## bare Al(111), ordered monolayer of the phosphonic acid C6H2F5O3P (R-PO(OH)2 → RPO3H* + ½ H2, R = pentafluorophenyl)
rev-vdW-DF2 results
remark: this kind of calculation missed its lab check
packing density with the lowest energy per molecule (out of 2.9, 3.63 and 4.15): 3.63 molecules/nm²